r2SCAN with a full core hole gives an O atom (neighbours Ga at 1.91 Å (which has 4 O), Zn at 1.92 Å (4 O), Zn at 1.98 Å (4 O), Zn at 2.17 Å (4 O); 3.84 Å from the defect) at an O vacancy (charge 0; the missing O was bonded to 2 Ga and 1 Zn; nearest metals Ga at 1.5 Å, Ga at 1.7 Å, Ga at 3.5 Å, Ga at 3.6 Å and Zn at 3.6 Å) in non-crystalline Ga-Zn oxide of metal composition Ga:Zn = 1:1 (broadening of 1 eV, energy axis shifted so the ZnO peak matches experiment) (remark: such values missed their lab check; a learned potential made the glass; includes a lasting rearrangement of the glass) a photon energy at which the O K-edge absorption cross section first reaches 0.25 Mb of 532.67 eV, an E_centroid (O K-edge XAS, 528–548 eV) of 538.57 eV, an O K-edge XANES peak energy (peak 1 of 2) of 536.4 eV and an energy position of oxygen K-edge XANES peak 2 of 2 of 542.7 eV.
LAK with a full core hole on r2SCAN geometries gives an O atom (neighbours Ga at 1.84 Å (which has 4 O), In at 2.08 Å (6 O), In at 2.17 Å (6 O)) in amorphous mixed oxide of indium, gallium and zinc in the atomic proportions 2:1:3 (undefected host, quenched structure no. 6, broadening width 1 eV, energies corrected to reproduce the experimental peak in ZnO) (remark: such values missed their lab check; a learned potential made the glass) a photon energy at which the O K-edge absorption cross section first reaches 0.25 Mb of 532.02 eV, an E_centroid (O K-edge XAS, 528–548 eV) of 538.58 eV, an O K-edge XANES peak energy (peak 1 of 3) of 534.1 eV, an energy position of oxygen K-edge XANES peak 2 of 3 of 538.0 eV and an energy of the 3rd of 3 peaks in the O K-edge XAS spectrum of 543.0 eV.
LAK with a full core hole on r2SCAN geometries predicts that an O atom (neighbours Ga at 1.96 Å (which has 5 O), Zn at 1.98 Å (4 O), In at 2.07 Å (5 O), In at 2.48 Å (6 O)) in amorphous mixed oxide of indium, gallium and zinc in the atomic proportions 2:3:1 (undefected host, quenched structure no. 2, broadening width 1 eV, energies corrected to reproduce the experimental peak in ZnO) (remark: such values missed their lab check; a learned potential made the glass) has a photon energy at which the O K-edge absorption cross section first reaches 0.25 Mb of 531.56 eV, an E_centroid (O K-edge XAS, 528–548 eV) of 538.74 eV, an O K-edge XANES peak energy (peak 1 of 3) of 534.4 eV, an energy position of oxygen K-edge XANES peak 2 of 3 of 538.4 eV and an energy of the 3rd of 3 peaks in the O K-edge XAS spectrum of 547.2 eV.
LAK with a full core hole on r2SCAN geometries gives an O atom (neighbours Ga at 1.89 Å (which has 4 O), Zn at 1.97 Å (4 O), Zn at 2.01 Å (4 O), In at 2.25 Å (6 O); 3.89 Å from the defect) at an O vacancy (charge +2; the missing O was bonded to 1 In, 1 Ga and 1 Zn; nearest metals Zn at 2.7 Å, Zn at 2.7 Å, Ga at 2.8 Å, In at 3.1 Å and Ga at 3.6 Å) in amorphous In-Ga-Zn oxide (In:Ga:Zn = 2:1:2) (1 eV broadening, energy scale calibrated to ZnO's measured peak) (remark: such values missed their lab check; a learned potential made the glass; includes a lasting rearrangement of the glass) a photon energy at which the O K-edge absorption cross section first reaches 0.25 Mb of 532.33 eV, an E_centroid (O K-edge XAS, 528–548 eV) of 538.37 eV, an O K-edge XANES peak energy (peak 1 of 2) of 535.1 eV and an energy position of oxygen K-edge XANES peak 2 of 2 of 539.0 eV.
r2SCAN with half a core hole gives an O atom (neighbours In at 2.01 Å (which has 4 O), In at 2.07 Å (6 O), In at 2.14 Å (5 O)) in non-crystalline In-Zn oxide of metal composition In:Zn = 2:1 (undefected host, quenched structure no. 2, broadening width 1 eV, energies corrected to reproduce the experimental peak in ZnO) (remark: such values missed their lab check; a learned potential made the glass) a photon energy at which the O K-edge absorption cross section first reaches 0.25 Mb of 531.01 eV, an E_centroid (O K-edge XAS, 528–548 eV) of 538.67 eV, an O K-edge XANES peak energy (peak 1 of 4) of 533.2 eV, an energy position of oxygen K-edge XANES peak 2 of 4 of 535.3 eV, an energy of the 3rd of 4 peaks in the O K-edge XAS spectrum of 539.2 eV and an O K-edge XANES peak energy (peak 4 of 4) of 545.4 eV.
LAK with a full core hole on r2SCAN geometries predicts that an O atom (neighbours Ga at 1.88 Å (which has 4 O), Zn at 1.97 Å (4 O), Zn at 1.99 Å (4 O), Zn at 2.13 Å (5 O)) in amorphous mixed oxide of indium, gallium and zinc in the atomic proportions 1:1:2 (undefected host, quenched structure no. 8, broadening width 1 eV, energies corrected to reproduce the experimental peak in ZnO) (remark: such values missed their lab check; a learned potential made the glass) has a photon energy at which the O K-edge absorption cross section first reaches 0.25 Mb of 532.54 eV, an E_centroid (O K-edge XAS, 528–548 eV) of 538.66 eV, an O K-edge XANES peak energy (peak 1 of 3) of 534.6 eV, an energy position of oxygen K-edge XANES peak 2 of 3 of 537.8 eV and an energy of the 3rd of 3 peaks in the O K-edge XAS spectrum of 542.7 eV.
LAK with a full core hole on r2SCAN geometries gives an O atom (neighbours Zn at 1.91 Å (which has 4 O), In at 2.11 Å (6 O), In at 2.15 Å (6 O)) in non-crystalline In-Zn oxide of metal composition In:Zn = 5:1 (quenched structure 5 without defects, reorganized into a lower-energy form, spectrum broadened by 1 eV, energy scale aligned using the measured ZnO peak) (remark: such values missed their lab check; a learned potential made the glass) a photon energy at which the O K-edge absorption cross section first reaches 0.25 Mb of 531.65 eV, an E_centroid (O K-edge XAS, 528–548 eV) of 538.17 eV, an O K-edge XANES peak energy (peak 1 of 3) of 533.5 eV, an energy position of oxygen K-edge XANES peak 2 of 3 of 537.5 eV and an energy of the 3rd of 3 peaks in the O K-edge XAS spectrum of 545.1 eV.
r2SCAN with a full core hole gives a hydroxyl's O at interstitial H (charge +1) in non-crystalline In-Ga oxide of metal composition In:Ga = 1:1 (remark: such values missed their lab check; a learned potential made the glass; some sites include a lasting rearrangement of the glass) a mean of 32 site-resolved O K-edge NEXAFS onsets (threshold of 0.25 Mb, spectra broadened by 1 eV and calibrated to the experimental peak of ZnO) of 533.40 eV, a lowest O K-edge XAS onset energy among 32 sites (at a cross section of 0.25 Mb, broadened by 1 eV, aligned to the experimental ZnO peak) of 532.42 eV, a max E_onset of the O K edge (32 sites, σ_abs = 0.25 Mb, broadening 1 eV, aligned to exp. ZnO peak) of 534.24 eV, an O K-edge NEXAFS onset scatter (1σ, N = 32 sites) of 0.43 eV, a mean O K-edge absorption onset over the 5 sites bonded to 2 In (cross-section threshold 0.25 Mb, 1 eV broadening, calibrated to the measured ZnO peak) of 532.99 eV and an onset energy of oxygen K-shell absorption (0.25 Mb crossing, 1 eV spectral broadening, calibrated with the measured ZnO peak, average of the 9 atoms with bonds to 2 In and 1 Ga) of 533.65 eV.
r2SCAN with a full core hole predicts that an O atom (of a hydroxyl; neighbours Zn at 2.09 Å (which has 4 O), In at 2.19 Å (6 O), In at 2.34 Å (6 O); H at 0.986 Å; 0.99 Å from the defect) at interstitial H (charge +1; as a hydroxyl; nearest metals Zn at 2.4 Å, Zn at 2.4 Å, Zn at 2.6 Å, In at 2.6 Å and In at 2.9 Å) in amorphous In-Zn oxide (In:Zn = 1:3) (1 eV broadening, energy scale calibrated to ZnO's measured peak) (remark: such values missed their lab check; a learned potential made the glass) has a photon energy at which the O K-edge absorption cross section first reaches 0.25 Mb of 533.53 eV, an E_centroid (O K-edge XAS, 528–548 eV) of 539.24 eV, an O K-edge XANES peak energy (peak 1 of 2) of 535.7 eV and an energy position of oxygen K-edge XANES peak 2 of 2 of 539.0 eV.
r2SCAN with a full core hole gives an O atom (neighbours Ga at 1.85 Å (which has 4 O), Ga at 1.96 Å (4 O), Zn at 2.01 Å (4 O), Ga at 2.25 Å (5 O); 3.12 Å from the defect) at an O vacancy (charge +2; the missing O was bonded to 1 Ga and 2 Zn; nearest metals Ga at 2.3 Å, Zn at 2.9 Å, Ga at 2.9 Å, Zn at 2.9 Å and Ga at 3.3 Å) in non-crystalline Ga-Zn oxide of metal composition Ga:Zn = 5:1 (broadening of 1 eV, energy axis shifted so the ZnO peak matches experiment) (remark: such values missed their lab check; a learned potential made the glass) a photon energy at which the O K-edge absorption cross section first reaches 0.25 Mb of 532.85 eV, an E_centroid (O K-edge XAS, 528–548 eV) of 538.93 eV, an O K-edge XANES peak energy (peak 1 of 4) of 534.8 eV, an energy position of oxygen K-edge XANES peak 2 of 4 of 538.7 eV, an energy of the 3rd of 4 peaks in the O K-edge XAS spectrum of 541.2 eV and an O K-edge XANES peak energy (peak 4 of 4) of 544.6 eV.
r2SCAN with half a core hole gives an O atom (neighbours Ga at 1.82 Å (which has 4 O), In at 2.10 Å (4 O), In at 2.14 Å (5 O); 2.39 Å from the defect) at an O vacancy (charge 0; the missing O was bonded to 2 In and 1 Ga; nearest metals Ga at 1.6 Å, In at 1.8 Å, In at 2.5 Å, In at 3.3 Å and In at 3.5 Å) in amorphous mixed oxide of indium, gallium and zinc in the atomic proportions 4:1:1 (broadening of 1 eV, energy axis shifted so the ZnO peak matches experiment) (remark: such values missed their lab check; a learned potential made the glass) a photon energy at which the O K-edge absorption cross section first reaches 0.25 Mb of 531.54 eV, an E_centroid (O K-edge XAS, 528–548 eV) of 538.63 eV, an O K-edge XANES peak energy (peak 1 of 2) of 534.5 eV and an energy position of oxygen K-edge XANES peak 2 of 2 of 545.4 eV.
LAK with a full core hole on r2SCAN geometries predicts that an O atom (neighbours Zn at 2.01 Å (which has 4 O), Zn at 2.05 Å (4 O), Zn at 2.05 Å (4 O), In at 2.19 Å (6 O)) in amorphous InGaZnO4 generated with a cooling rate of 270 K/ps (undefected host, quenched structure no. 5, broadening width 1 eV, energies corrected to reproduce the experimental peak in ZnO) (remark: such values missed their lab check; a learned potential made the glass) has a photon energy at which the O K-edge absorption cross section first reaches 0.25 Mb of 531.36 eV, an E_centroid (O K-edge XAS, 528–548 eV) of 538.35 eV, an O K-edge XANES peak energy (peak 1 of 4) of 534.0 eV, an energy position of oxygen K-edge XANES peak 2 of 4 of 536.1 eV, an energy of the 3rd of 4 peaks in the O K-edge XAS spectrum of 541.7 eV and an O K-edge XANES peak energy (peak 4 of 4) of 544.6 eV.
r2SCAN with half a core hole predicts that an O atom (neighbours Ga at 1.82 Å (which has 5 O), Zn at 1.91 Å (4 O), Zn at 1.93 Å (5 O)) in amorphous In-Ga-Zn oxide (In:Ga:Zn = 3:2:1) (defect-free, quenched sample 4, 1 eV broadening, energy scale calibrated to ZnO's measured peak) (remark: such values missed their lab check; a learned potential made the glass) has a photon energy at which the O K-edge absorption cross section first reaches 0.25 Mb of 532.57 eV, an E_centroid (O K-edge XAS, 528–548 eV) of 539.04 eV, an O K-edge XANES peak energy (peak 1 of 3) of 535.9 eV, an energy position of oxygen K-edge XANES peak 2 of 3 of 540.3 eV and an energy of the 3rd of 3 peaks in the O K-edge XAS spectrum of 544.0 eV.
r2SCAN with a full core hole predicts that the O atom (of those within 4 Å) whose 1s level changes most at an O vacancy (charge 0) in amorphous mixed oxide of indium, gallium and zinc in the atomic proportions 2:1:1 (remark: such values missed their lab check; a learned potential made the glass; some sites may ionize in a larger cell; some sites include a lasting rearrangement of the glass) has a mean O K-edge absorption onset over the 3 sites bonded to 3 In (cross-section threshold 0.25 Mb, 1 eV broadening, calibrated to the measured ZnO peak) of 531.05 eV, an onset energy of oxygen K-shell absorption (0.25 Mb crossing, 1 eV spectral broadening, calibrated with the measured ZnO peak, average of the 3 atoms with bonds to 3 In and 1 Zn) of 531.39 eV, a mean O K-edge absorption onset over the 3 sites bonded to 4 In (cross-section threshold 0.25 Mb, 1 eV broadening, calibrated to the measured ZnO peak) of 531.31 eV, a ⟨E_onset⟩ of the O K edge (mean of 3 sites coordinated to 1 In + 1 Ga + 2 Zn, σ_abs = 0.25 Mb, broadening 1 eV, aligned to exp. ZnO peak) of 531.84 eV and an O K-edge XAS centroid (528–548 eV, 1 eV broadening, calibrated to the measured ZnO peak, averaged over 33 sites) of 538.44 eV.
LAK with a full core hole on r2SCAN geometries gives an O atom (of a hydroxyl; neighbours Ga at 1.93 Å (which has 4 O), Zn at 2.07 Å (4 O), Zn at 2.31 Å (5 O); H at 0.969 Å; 0.97 Å from the defect) at interstitial H (charge +1; as a hydroxyl; nearest metals Ga at 2.5 Å, Zn at 2.6 Å, Zn at 2.9 Å, Zn at 2.9 Å and Zn at 3.0 Å) in amorphous Ga-Zn oxide (Ga:Zn = 1:5) (1 eV broadening, energy scale calibrated to ZnO's measured peak) (remark: such values missed their lab check; a learned potential made the glass) a photon energy at which the O K-edge absorption cross section first reaches 0.25 Mb of 533.44 eV, an E_centroid (O K-edge XAS, 528–548 eV) of 539.35 eV, an O K-edge XANES peak energy (peak 1 of 3) of 535.8 eV, an energy position of oxygen K-edge XANES peak 2 of 3 of 541.4 eV and an energy of the 3rd of 3 peaks in the O K-edge XAS spectrum of 545.9 eV.
r2SCAN with a full core hole gives an O atom (neighbours In at 2.07 Å (which has 6 O), In at 2.09 Å (6 O), In at 2.13 Å (6 O)) in non-crystalline In-Ga oxide of metal composition In:Ga = 2:1 (undefected host, quenched structure no. 7, broadening width 1 eV, energies corrected to reproduce the experimental peak in ZnO) (remark: such values missed their lab check; a learned potential made the glass) a photon energy at which the O K-edge absorption cross section first reaches 0.25 Mb of 531.53 eV, an E_centroid (O K-edge XAS, 528–548 eV) of 538.57 eV, an O K-edge XANES peak energy (peak 1 of 2) of 533.3 eV and an energy position of oxygen K-edge XANES peak 2 of 2 of 545.9 eV.